DFT results

When a neutral Ti-on-Zr antisite (TiZr) in hafnium zirconium titanium nitride HfZrTiN3 [P3m1] (24-site supercell, all Δμ = 0 relative to the elemental phases) is calculated with PBEsol, the defect formation energy is 0.2 eV.
When a neutral Pd vacancy (VPd) (next to 3 Al and 6 Y) in Y-Pd-Al compound YPdAl [P31m] (27-site supercell, all Δμ = 0 relative to the elemental phases) is calculated with PBEsol, the defect formation energy is 2.3 eV.
When a neutral Ti vacancy (VTi) in cubic SrTiO3 (35-site supercell, all Δμ = 0 relative to the elemental phases) is calculated with vdW-DF-cx (remark: doubtful: it includes the strain energy of another functional's geometry), the defect formation energy is 15.6 eV.
We ran r2SCAN+rVV10 on a neutral Te vacancy (site 6 of 7) in Mo2V2SeTe7 [P3m1] (36-atom cell, from the pure elements) and found that its defect formation energy is 0.4 eV.
We ran MACE-MPA-0 (machine-learned potential) on a neutral Te vacancy (VTe) (site 4 of 4) in MoSeTe [Cm] (24-site supercell, all Δμ = 0 relative to the elemental phases) (remark: doubtful: it includes the strain energy of another functional's geometry) and found that its defect formation energy is 2.1 eV.
When a neutral Si vacancy (VSi) in MgSiN2 [P3m1] (36-site supercell, all Δμ = 0 relative to the elemental phases) is calculated with PBEsol, the defect formation energy is 7.5 eV.
When a neutral Re vacancy (VRe) in Ta-Re compound TaRe [Cmmm] (supercell size: 32 atoms, chemical potential limit: Re-rich) is calculated with LDA, the defect formation energy is 3.2 eV.
When a neutral Al vacancy (VAl) in AlB3N4 [Pm] (32-site supercell, all Δμ = 0 relative to the elemental phases) is calculated with rev-vdW-DF2, the defect formation energy is 4.9 eV.
We ran PBEsol on a neutral Si vacancy (next to 3 Mo, 5 Si and 2 W) in WMoSi4 [Cmmm] (48-atom cell, from the pure elements) (remark: doubtful: it includes the strain energy of another functional's geometry) and found that its defect formation energy is 2.9 eV.
We ran LDA on a neutral C-on-Ge antisite (CGe) (site 3 of 7) in Ge7C [P3m1] (supercell size: 32 atoms, chemical potential limit: C-rich) (remark: doubtful: it includes the strain energy of another functional's geometry) and found that its defect formation energy is 3.0 eV.
When a neutral Al-on-Co antisite (AlCo) (6-fold site) in Co-Al compound Co2Al5 [P6_3/mmc] (supercell size: 28 atoms, chemical potential limit: Co-rich) is calculated with LDA (remark: doubtful: it includes the strain energy of another functional's geometry), the defect formation energy is 4.2 eV.
We ran PBE on a neutral Te vacancy (VTe) (site 1 of 3) in ordered CdSe0.5Te0.5 [P1] (24-site supercell, all Δμ = 0 relative to the elemental phases) (remark: doubtful: it includes the strain energy of another functional's geometry) and found that its defect formation energy is 2.1 eV.